| crystal | functional | impurity segregation energy from the bulk [eV] | change in electron Schottky barrier height [eV] |
|---|---|---|---|
| P_Si at the a-Ti₀.₅₀(Si,Ge)0.50/Si₀.₅Ge₀.₅ interface (wide sample 4, layer 4, site 1, nearest neighbors: 2 Ge, 2 Si) | HSE06 with spin–orbit coupling | -0.64 | -0.244 |
| B_Si at the a-Ti₀.₅₀Si₀.₅₀/Si contact (plane 4, site 2, 4 Si neighbours, sample 26) | r2SCAN (unrelaxed, k points: 4) | -0.69 | 0.584 |